Computed values

Formula	Symmetry	Case	Method	Remark	Result
LuTiGe	P4/nmm	-	PBE	-	electronic density of states near the Fermi level (within about 0.2 eV) 0.848 states/eV per atom
Au3Cu3Sn2	R-3m	-	PW91	-	electronic density of states near the Fermi level (within about 0.2 eV) 0.262 states/eV per atom
ZrHf2C2N	P3m1	lattice parameters set to TiHf2C2N values	PBEsol	-	electronic density of states near the Fermi level (within about 0.2 eV) 0.162 states/eV per atom; directionally averaged bare plasma frequency 5.650 eV; ab-plane unscreened plasma frequency 6.022 eV; Drude plasma energy ħω_p along the c axis 4.822 eV; direction-averaged ρλ 14.31 10⁻¹⁶ Ω m²; in-plane ρλ product 12.60 10⁻¹⁶ Ω m²
PbC	P-6m2	-	PBE	-	electronic density of states near the Fermi level (within about 0.2 eV) 0.534 states/eV per atom; Fermi-surface average of vF 7.773 10⁵ m/s
TaW2Mo3	Pm	ε = +1.5% along [100], all other strain components zero	PBE	-	electronic density of states near the Fermi level (within about 0.2 eV) 0.447 states/eV per atom
LuZr	Cm	-	PBEsol	-	electronic density of states near the Fermi level (within about 0.2 eV) 1.208 states/eV per atom
WMoN	Imma	under +4.5% shear between [100] and [001]	WC	-	electronic density of states near the Fermi level (within about 0.2 eV) 0.505 states/eV per atom
TaW	Cmmm	-	r²SCAN	-	electronic density of states near the Fermi level (within about 0.2 eV) 0.751 states/eV per atom; Fermi-surface average of vF 6.355 10⁵ m/s
SnSi4CGe4	R3m	under 2 GPa pressure	PBEsol	-	electronic density of states near the Fermi level (within about 0.2 eV) 0.138 states/eV per atom
SbFeO3	R3m	uniaxially strained by +1.5% along [1-100]	LAK	-	electronic density of states near the Fermi level (within about 0.2 eV) 0.114 states/eV per atom; electron spin polarization in an energy window around EF -16.53 %; largest local magnetic moment (spin contribution) 4.216 μ_B
Hg2PCl	P3m1	-	LDA	-	electronic density of states near the Fermi level (within about 0.2 eV) 0.153 states/eV per atom; Fermi-surface average of vF 4.329 10⁵ m/s
Mn3PdFe3	R3	-	LDA	doubtful	electronic density of states near the Fermi level (within about 0.2 eV) 1.372 states/eV per atom
orthorhombic NiGe	Pnma	-2.25% uniaxial strain along [100], other dimensions held	PBEsol	-	electronic density of states near the Fermi level (within about 0.2 eV) 0.297 states/eV per atom; energy difference ΔE with respect to the unstrained lattice 5.704 meV/atom; uniaxial stress σ (positive in tension) -6.058 GPa
Sr-122	I4/mmm	-	LAK	doubtful	electronic density of states near the Fermi level (within about 0.2 eV) 0.581 states/eV per atom
SnSi3CGe3	Pmm2	-	PBEsol	-	electronic density of states near the Fermi level (within about 0.2 eV) 0.172 states/eV per atom
purple plague (AuAl2)	Fm-3m	-	PBE	-	electronic density of states near the Fermi level (within about 0.2 eV) 0.306 states/eV per atom; Fermi-surface average of vF 11.01 10⁵ m/s